Task: estimate the optB88-vdW on rev-vdW-DF2 geometries result for an ordered monolayer of the silanetriol C18H40O3Si (O-H* + R-Si(OH)3 → O-Si(OH)2R* + H2O, R = octadecyl) on monoclinic ZrO2(-111) hydroxylated to 4.5 bridging OH nm⁻² (2.25 molecules per nm², 1 per cell) (remark: this kind of calculation missed its lab check; such changes were mostly too negative; the silanes aren't cross-linked; protons moved, so the layer isn't quite the equation's product; includes a rearrangement of the surface).
Answer: Φ_coated − Φ_uncoated (step in E_vac at zero band bending) -0.65 eV

Task: estimate the rev-vdW-DF2 result for an ordered monolayer of the phosphonic acid C10H6F17O3P (R-PO(OH)2 → RPO3H* + ½ H2, R = 1H,1H,2H,2H-perfluorodecyl) on pristine Cu(110) (2.79 molecules per nm², 1 per cell) (remark: this kind of calculation missed its lab check; such changes were mostly too negative; a thicker slab binds a little more weakly).
Answer: WF shift vs. uncoated substrate 0.10 eV

Q: What does BEEF-vdW on rev-vdW-DF2 geometries give for an ordered monolayer of the phosphonic acid C11H26NO3P (R-PO(OH)2 → RPO3H* + H*, R = 11-aminoundecyl, H* on a surface anion) on bare α-Al2O3(0001) (5.11 molecules per nm², 1 per cell) (remark: this kind of calculation missed its lab check; such changes were mostly too negative; protons moved, so the layer isn't quite the equation's product; includes a rearrangement of the surface)?
A: The Φ_coated − Φ_uncoated (step in E_vac at zero band bending) is -0.18 eV.

Task: estimate the BEEF-vdW on rev-vdW-DF2 geometries result for an ordered monolayer of the carboxylic acid C13H26O2 (R-COOH → RCOO* + ½ H2, R = dodecyl) on bare (110) surface of NiAl (4.33 molecules per nm², 1 per cell) (remark: this kind of calculation missed its lab check; such changes were mostly too negative).
Answer: WF shift vs. uncoated substrate -1.73 eV

Q: What does optB88-vdW on rev-vdW-DF2 geometries give for an ordered monolayer of the phosphonic acid C18H39O3P (R-PO(OH)2 → RPO3* + H2, R = octadecyl) on pristine Al(111) (4.15 molecules per nm², 2 per cell) (remark: this kind of calculation missed its lab check; such changes were mostly too negative; noisy by about 0.05 eV; a thicker slab binds a little more weakly)?
A: The WF shift vs. uncoated substrate is -1.05 eV.

Task: estimate the rev-vdW-DF2 result for an ordered monolayer of the phosphonic acid C11H23O3P (R-PO(OH)2 → RPO3H* + ½ H2, R = undec-10-enyl) on pristine W(110) (4.72 molecules per nm², 1 per cell) (remark: this kind of calculation missed its lab check; such changes were mostly too negative).
Answer: WF shift vs. uncoated substrate -2.77 eV

Task: estimate the r2SCAN+rVV10 on rev-vdW-DF2 geometries result for an ordered monolayer of the phosphonic acid C4H11O3P (R-PO(OH)2 → RPO3H* + ½ H2, R = butyl) on bare CoSi2(111), ending in a Si-Co-Si trilayer (3.28 molecules per nm², 2 per cell) (remark: this kind of calculation missed its lab check; such changes were mostly too negative; a proton has passed between the heads, so the equation gives their average form; includes a rearrangement of the surface).
Answer: WF shift vs. uncoated substrate -2.74 eV

Task: estimate the r2SCAN+rVV10 on rev-vdW-DF2 geometries result for an ordered monolayer of the thiol C12H26S (R-SH → RS* + H*, R = dodecyl, H* on a surface anion) on hexagonal La2O3, clean (0001) surface (4.99 molecules per nm², 2 per cell) (remark: this kind of calculation missed its lab check; such changes were mostly too negative; includes a rearrangement of the surface).
Answer: Φ_coated − Φ_uncoated (step in E_vac at zero band bending) -0.19 eV

Task: estimate the optB88-vdW on rev-vdW-DF2 geometries result for an ordered monolayer of the thiol C11H25NS (R-SH → RS* + H*, R = 11-aminoundecyl, H* on a surface anion) on wurtzite ZnO, clean (10-10) surface (3.98 molecules per nm², 2 per cell) (remark: this kind of calculation missed its lab check; such changes were mostly too negative).
Answer: Φ_coated − Φ_uncoated (step in E_vac at zero band bending) -0.29 eV

Q: What does BEEF-vdW on rev-vdW-DF2 geometries give for an ordered monolayer of the amine C12H27N (R-NH2 → RNH2*, R = dodecyl) on pristine Nb(110) (4.34 molecules per nm², 1 per cell) (remark: this kind of calculation missed its lab check; such changes were mostly too negative)?
A: The WF shift vs. uncoated substrate is -2.58 eV.

Task: estimate the rev-vdW-DF2 result for an ordered monolayer of the thiol C7H8S (R-SH → RS* + ½ H2, R = benzyl) on pristine Pt(111) (5 molecules per nm², 2 per cell) (remark: this kind of calculation missed its lab check; such changes were mostly too negative).
Answer: WF shift vs. uncoated substrate -2.27 eV

Task: estimate the r2SCAN+rVV10 on rev-vdW-DF2 geometries result for an ordered monolayer of the carboxylic acid C7HF5O2 (R-COOH → RCOO* + ½ H2, R = pentafluorophenyl) on pristine Ag(111) (2.78 molecules per nm², 1 per cell) (remark: this kind of calculation missed its lab check; such changes were mostly too negative).
Answer: WF shift vs. uncoated substrate 0.74 eV

Q: What does r2SCAN+rVV10 on rev-vdW-DF2 geometries give for an ordered monolayer of the amine C10H6F17N (R-NH2 → RNH2*, R = 1H,1H,2H,2H-perfluorodecyl) on bare (111) surface of Cu2O (2.15 molecules per nm², 2 per cell) (remark: this kind of calculation missed its lab check; such changes were mostly too negative; a non-stoichiometric surface may be more stable; includes a rearrangement of the surface)?
A: The Φ_coated − Φ_uncoated (step in E_vac at zero band bending) is -1.39 eV.

Q: What does BEEF-vdW on rev-vdW-DF2 geometries give for an ordered monolayer of the sulfonic acid C6H6O3S (R-SO3H → RSO3* + ½ H2, R = phenyl) on bare (100) surface of TiN (3.2 molecules per nm², 2 per cell) (remark: this kind of calculation missed its lab check; such changes were mostly too negative)?
A: The WF shift vs. uncoated substrate is 0.63 eV.

Q: What does r2SCAN+rVV10 on rev-vdW-DF2 geometries give for an ordered monolayer of the carboxylic acid C8H8O2 (R-COOH → RCOO* + H*, R = benzyl, H* on a surface anion) on bare rutile SnO2(110) (3.11 molecules per nm², 2 per cell) (remark: this kind of calculation missed its lab check; sensitive to the slab's thickness; such changes were mostly too negative)?
A: The Φ_coated − Φ_uncoated (step in E_vac at zero band bending) is -1.62 eV.

Task: estimate the r2SCAN+rVV10 on rev-vdW-DF2 geometries result for an ordered monolayer of the carboxylic acid C5H10O2 (R-COOH → RCOO* + H*, R = butyl, H* on a surface anion) on bare rutile GeO2(110) (4.2 molecules per nm², 3 per cell) (remark: this kind of calculation missed its lab check; sensitive to the slab's thickness; such changes were mostly too negative; protons moved, so the layer isn't quite the equation's product).
Answer: Φ_coated − Φ_uncoated (step in E_vac at zero band bending) -2.60 eV

Task: estimate the BEEF-vdW on rev-vdW-DF2 geometries result for an ordered monolayer of the sulfonic acid C12H26O3S (R-SO3H → RSO3* + H*, R = dodecyl, H* on a surface anion) on bare tetragonal SrTiO3(001), SrO-ended (4.95 molecules per nm², 3 per cell) (remark: this kind of calculation missed its lab check; such changes were mostly too negative).
Answer: Φ_coated − Φ_uncoated (step in E_vac at zero band bending) 2.16 eV

Q: What does r2SCAN+rVV10 on rev-vdW-DF2 geometries give for an ordered monolayer of the sulfonic acid C4H10O3S (R-SO3H → RSO3* + ½ H2, R = butyl) on pristine Ni(111) (4.81 molecules per nm², 1 per cell) (remark: this kind of calculation missed its lab check; such changes were mostly too negative)?
A: The WF shift vs. uncoated substrate is -0.51 eV.

Task: estimate the rev-vdW-DF2 result for an ordered monolayer of the phosphonic acid C11H26NO3P (R-PO(OH)2 → RPO3H* + ½ H2, R = 11-aminoundecyl) on bare Au(111) (3.92 molecules per nm², 2 per cell) (remark: this kind of calculation missed its lab check; such changes were mostly too negative; without the herringbone reconstruction).
Answer: WF shift vs. uncoated substrate -1.78 eV

Task: estimate the r2SCAN+rVV10 on rev-vdW-DF2 geometries result for an ordered monolayer of the phosphonic acid C10H6F17O3P (R-PO(OH)2 → RPO3H* + H*, R = 1H,1H,2H,2H-perfluorodecyl, H* on a surface anion) on bare (10-10) surface of AlN (2.59 molecules per nm², 2 per cell) (remark: this kind of calculation missed its lab check; such changes were mostly too negative; protons moved, so the layer isn't quite the equation's product).
Answer: Φ_coated − Φ_uncoated (step in E_vac at zero band bending) 2.31 eV

Task: estimate the BEEF-vdW on rev-vdW-DF2 geometries result for an ordered monolayer of the amine C8H19N (R-NH2 → RNH2*, R = octyl) on adsorbate-free β-phase Mo2N(001) (3.69 molecules per nm², 2 per cell) (remark: this kind of calculation missed its lab check; r2SCAN+rVV10's magnetism here may be an artefact; such changes were mostly too negative).
Answer: WF shift vs. uncoated substrate -2.08 eV

Q: What does rev-vdW-DF2 give for an ordered monolayer of the carboxylic acid C9H18O2 (R-COOH → RCOO* + ½ H2, R = octyl) on pristine Ru(10-10) (3.49 molecules per nm², 2 per cell) (remark: this kind of calculation missed its lab check; such changes were mostly too negative)?
A: The WF shift vs. uncoated substrate is -1.23 eV.

Task: estimate the r2SCAN+rVV10 on rev-vdW-DF2 geometries result for an ordered monolayer of the carboxylic acid C12H25NO2 (R-COOH → RCOO* + ½ H2, R = 11-aminoundecyl) on bare (110) surface of RuAl (5.32 molecules per nm², 2 per cell) (remark: this kind of calculation missed its lab check; r2SCAN+rVV10's magnetism here may be an artefact; such changes were mostly too negative).
Answer: WF shift vs. uncoated substrate -1.99 eV

Task: estimate the r2SCAN+rVV10 on rev-vdW-DF2 geometries result for an ordered monolayer of the thiol C4H10S (R-SH → RS* + ½ H2, R = butyl) on adsorbate-free θ-phase TaN(0001) with Ta as the top layer (3.84 molecules per nm², 2 per cell) (remark: this kind of calculation missed its lab check; such changes were mostly too negative).
Answer: WF shift vs. uncoated substrate -2.01 eV